crystal, space group, system, method, energy relative to the P3m1 order with 38% unlike pairs [meV/atom]
HfSSe, P-3m1, "P-3m1 chemical order, 38% hetero-pairs", MACE-MPA-0+D3(BJ) (machine-learned potential), -11.48